{"formula": "ZnCdMn4S8", "sg": "F-43m", "xc": "SevenNet-l3i5 (machine-learned potential)", "remark": "doubtful: the cell and its end members may not have kept one structure", "formation energy referenced to the Fd-3m phases of ZnMn2S4 and CdMn2S4 [meV atom⁻¹]": 11.25}